Crystal; Space group; Functional; Formation energy [eV per atom]
Ba8Sr7Bi8CdIn8O48; P1; HSE; -1.9